Calculated properties

* glassy HfAl₂O₅, reaction Al-O + H2O → Al-OH + H-O of one molecule with one Al-O bond, one site selected for a low-lying transition state and product, d(Al–O) = 1.73 Å, ∠Al–O–Al = 116° and 125° involving this bond, attacked Al with 4 O neighbors, leaving O with 3 Al: r2SCAN+rVV10 (remark: a learned potential made the glass; other bonds change too; the molecule falls apart with next to no barrier; the attacked bond doesn't fully break) reaction-energy zero-point correction ΔZPE (free gas and pristine glass as reference) 0.13 eV
* clean (0001) facet of Ru, reaction [C6H15O3Si]* + Hf(NEtMe)4 → NEtMe* + [C6H15O3Si]Hf(NEtMe)3* (Hf(NEtMe)4 = tetrakis(ethylmethylamido)hafnium) at a full inhibitor layer of trimethoxy(propyl)silane (bound by Si(nPr)(OMe)3 → SiC6H15O3* + ½ H2; 1.9 per nm²), 10 Pa gas pressure, 1.57 nm² cell: transition-state theory on rev-vdW-DF2//r2SCAN+rVV10 (remark: not checked against measurements; with estimated vibrations) log10(k/s⁻¹) from the adsorbed state at 250 °C -16.8
* oxygen interstitial defect in a-In-Zn-O, In/Zn = 2/1, at a site where it rests at charge 0 as a peroxide ion, with O bonded to Zn at 2.03 Å, In at 2.18 Å, Zn at 2.44 Å, and O bonded to Zn at 2.09 Å, In at 2.28 Å, In at 2.56 Å: HISS (remark: a learned potential made the glass; not checked against measurements, and a related check on crystals missed; one site in one model) (0/−2) transition level below the conduction band 0.71 eV, (0/−2) transition level above the valence band 2.13 eV
* bcc Mo Σ3 (111)[11̄0] symmetric tilt GB with Ni at the boundary, occupying Mo lattice sites, 5.82 solutes per nm²: r2SCAN minimum Ni-Mo distance 2.32 Å, Bader charge on the nickel solute -0.75 e, normal expansion relative to the clean grain boundary -0.38 Å
* CCHC(O)CHCC_ads on rhodium (211): r2SCAN+rVV10//rev-vdW-DF2 (remark: the same calculation in rev-vdW-DF2 missed its lab check; the slab's lower magnetic state isn't used) formation energy relative to CH₄(g), H₂O(g) and H₂(g) 7.44 eV
* elementary step CCCCC* → CCCC* + C* on RhAl(110) with mixed Al/Rh termination: rev-vdW-DF2 (remark: not checked against measurements) reaction energy relative to isolated adsorbed species, without coadsorbate interactions 0.92 eV
* hydrogenated amorphous silicon carbon nitride (SiCN:H) with 39 at.% H (model composition Si₃₆N₂₂C₂₈H₅₄), reaction Si-H + HF → Si-F + H2 of one molecule with one Si-H bond, cleavage of one typical 1.47 Å bond between the attacked Si (bonded to 1 H, 3 N) and H (bonded to 1 Si): r2SCAN on r2SCAN+rVV10 geometries (remark: not checked against measurements; the glass is a bond-switching model) pre-reaction complex (PRC) formation energy from the free gas molecule and the empty glass host -0.36 eV
* unpassivated, adsorbate-free Si(001) surface, 2×1, reaction BH3(g) → BH2* + H* (dissociative adsorption; BH2 goes to the Sb atom and H to the Si atom) at the two atoms of one dimer (bare Si and bare Sb), in-plane supercell area 2.36 nm²: RPBE//r2SCAN+rVV10 (remark: not checked against measurements; the adsorbed state is at another site) adsorption energy before reaction, E(adsorbed) − E(separated) -1.67 eV